First-principles data

## Na1 O4 Ti5 (space group P6₃mc)
r2SCAN+rVV10 results
volume: 11 Å³ per atom

## LiSrCaMg2ScN4 (space group P21/m)
r2SCAN results
volume: 14 Å³ per atom

## Ge1 Nd1 O6 Ta1 (space group P312)
r2SCAN results
volume: 13 Å³ per atom

## barium cuprate (space group P4₂/mmc)
r2SCAN+U results
volume: 15 Å³ per atom

## Cd4 Mn1 Pd5 (space group P4/mmm)
r2SCAN results
volume: 16 Å³ per atom

## Ir1 Mg1 Sn2 (space group Cmcm)
optB86b-vdW results
volume: 21 Å³ per atom

## Al5 H1 N5 Na1 O1 (space group C2/m)
r2SCAN results
volume: 11 Å³ per atom

## H1 Hf20 K1 Te8 (space group P1)
r2SCAN+rVV10 results
volume: 24 Å³ per atom

## As3 Ge1 Ir6 La1 (space group P6̄m2)
r2SCAN results
volume: 16 Å³ per atom

## Cs2 Mg1 S3 (space group C2/m)
r2SCAN+rVV10 results
volume: 31 Å³ per atom

## As1 Cs1 Ir1 Pt1 Si1 (space group Imm2)
r2SCAN results
volume: 24 Å³ per atom

## Ge2 K1 Li1 S6 Y2 (space group P2₁/m)
PBEsol results
volume: 23 Å³ per atom

## InGa3SeS3 (space group P63/mmc)
HSE06 results
volume: 26 Å³ per atom

## C3 Cr4 (space group Cmmm)
r2SCAN results
volume: 10 Å³ per atom

## Br2 H4 O4 Pb12 S15 Sr6 (space group C2/m)
vdW-DF3-opt2 results
volume: 24 Å³ per atom

## Ag1 Cs3 P2 Rb2 (space group P6₃/mmc)
r2SCAN results
volume: 40 Å³ per atom

## KAu3Ga4 (space group P4/mmm)
r2SCAN results
volume: 21 Å³ per atom

## N6 Rb1 Sc2 Ti3 (space group P6₃/mmc)
r2SCAN results
volume: 11 Å³ per atom

## cubic hafnium tungstate
PBEsol results
volume: 18 Å³ per atom

## As4 Hf1 O20 Sc4 Si1 (space group Imma)
r2SCAN results
volume: 11 Å³ per atom

## As1 Ca1 Co1 O5 (space group C2/c), NSP calculation
r2SCAN results
volume: 11 Å³ per atom

## B1 Hg1 Li1 O3 (space group P6̄)
r2SCAN results
volume: 11 Å³ per atom

## Ca3Al2P4 (space group C2/c)
r2SCAN results
volume: 22 Å³ per atom

## Bi11 O36 Sb1 Sc12 (space group P1)
r2SCAN results
volume: 14 Å³ per atom